Simulation summary

Calculations on trigonal Pd$_2$Al$_3$ intermetallic (P$\bar{3}$m1) with PBEsol on rescaled r2SCAN geometries (remark: not checked against measurements) yield a bulk Sharvin conductance per unit area in the [2$\bar{1}$$\bar{1}$0] direction at 300 K of 0.558 ×10¹⁵ S/m². With r²SCAN, we obtain for trigonal Pt$_2$Al$_3$ intermetallic (P$\bar{3}$m1) (remark: not checked against measurements) a bulk Sharvin conductance per unit area in the [1$\bar{1}$00] direction at 300 K of 0.483 ×10¹⁵ S/m². With r²SCAN, we obtain for Ni2Al3 (P-3m1) (remark: not checked against measurements) a bulk Sharvin conductance per unit area in the [1$\bar{2}$10] direction at 300 K of 0.569 ×10¹⁵ S/m². Calculations on TaC (Fm-3m) with PBEsol on rescaled r2SCAN geometries (remark: not checked against measurements) yield a bulk Sharvin conductance per unit area in the [1$\bar{2}$1] direction at 300 K of 1.12 ×10¹⁵ S/m².